Simulation summary

According to vdW-DF-cx, In substituting for Sn in Na2CdSnBr6 (R3) (1 in 4) has a net magnetic moment of the simulation cell (spin only) of 1 μ_B and a max. atomic spin moment ms of 0.368 μ_B. At the r2SCAN+rVV10 level, a neutral Cd vacancy (site 2 of 2) in Cd2ZnS3 (Pmn21, #31) (calculated in a cell of 24 atoms) (remark: doubtful: the moment doesn't fit the electron count, so bands are partly filled on this k-mesh) shows a net magnetic moment of the simulation cell (spin only) of 1.556 μ_B and a max. atomic spin moment ms of 0.273 μ_B. According to r2SCAN+rVV10, O-site S in MgMnC2O6 (R-3, #148) (1/18 substitution) has a net magnetic moment of the simulation cell (spin only) of 15 μ_B and a max. atomic spin moment ms of 4.480 μ_B. According to r2SCAN+rVV10, Pb-site Pt in B1 PbSe (doped with 3.7% platinum) has a net magnetic moment of the simulation cell (spin only) of 2 μ_B and a max. atomic spin moment ms of 0.844 μ_B.